Computed values

formula  system  functional  remark  NQCC C_Q for ¹⁷O [MHz]
reduced-density amorphous InGaZnO4 (ρ = 5.53 g cm⁻³)  O atom (bonded to 2 In, 1 Ga and 1 Zn; 3.04 Å from the defect) at an O vacancy holding one H (charge +1; as H on metal; the missing O was bonded to 1 Ga and 2 Zn; nearest metals Ga at 1.7 Å, Zn at 2.0 Å, Ga at 3.0 Å, Zn at 3.1 Å and Ga at 3.7 Å)  HSE06 on r2SCAN geometries  such values missed their lab check; a learned potential made the glass; the sign means little, as η is near 1  -3.98